First-principles data

Compound	Space group	Theory	Result
Co2 Fe1 Zn1	P4/mmm	r²SCAN	real dielectric function ε1(633 nm) -7.4; imaginary part of the dielectric constant at a wavelength of 633 nm 22
F8 Ge2 V1	P1̄	r2SCAN+U+rVV10	E_f -2.54 eV/atom
Cu2O	P21/m	r²SCAN	stiffness coefficient c11 49.6 GPa; stiffness coefficient c12 47.3 GPa; stiffness coefficient c13 57.4 GPa; stiffness coefficient c22 164 GPa; stiffness coefficient c23 76.7 GPa; stiffness coefficient c33 127 GPa
KGaAsH	P3m1	r²SCAN	in-plane (ab) electron effective mass 0.083 m0; electron effective mass along [001] 0.48 m0